Calculated properties

amorphous SiO<sub>2</sub> surface with an OH density of 4.1 nm⁻², RuO4 adsorbed on a full inhibitor layer of 2,2,6,6-tetramethyl-3,5-heptanedione (enol) (bound by Hthd + OH* → C11H19O2* + H2O; 1.4 per nm²), less one molecule per cell,, 1.45 nm² cell by optB88-vdW//r2SCAN+rVV10 (remark: not checked against measurements; one patch of a glass that a learned potential made; the slab has a lower form) → adsorption energy of the intact molecule, negative when bound -0.65 eV
4H-SiC, vacancy–N complex (V<sub>Si</sub>–N<sub>C</sub>), 4H polytype, charge 0, spin 3/2, on the hexagonal site of C and the quasi-cubic site of Si, about Cs symmetry, nucleus: N with 3 Si at 1.78 Å, part of the defect, 3.47 Å from the atom with the most spin by r2SCAN on HSE06 geometries (remark: a state with opposed spins is lower; not HSE06's ground state) → e²Qq/h (¹⁴N) -2.04 MHz, Voronoi atomic spin population ρ 0.056 electrons